Computed values

With PBEsol on HSE06 geometries, we obtain for Nb on Si's site in 4H-SiC (P63mc) (4H polytype, charge -1, spin 1, on the quasi-cubic site of Si, about C3v symmetry, nucleus: Nb with 5 C at 2.08 to 2.78 Å, part of the defect and with the most spin) (remark: transition-metal guests' couplings missed their lab check; the orbital term is left out, and may be large) an anisotropic hyperfine constant b of ⁹³Nb (A∥ = a + 2b) of 19.2 MHz.